At the LDA level, the AgSO4 (100) surface (I-4) (slab thickness = 5.9 Å) shows a work function of 7.47 eV.
According to MACE-MPA-0 (machine-learned potential), HfPTe (Immm) (remark: without LO-TO splitting) has a top optical phonon of 332 cm-1.
At the TASK level, the CaPdZn2Ge (100) surface (Imm2) (slab thickness = 6.2 Å) (remark: doubtful: the cell's symmetry or starting geometry may have kept it from a lower structure) shows a work function of 3.57 eV.
At the PBEsol level, the neutral V(C) defect (site 3 of 4) in ordered W1.5Mo0.5C (P2/m) (relative to the pure elements, supercell of 36 atoms) shows a defect formation energy of 0.80 eV.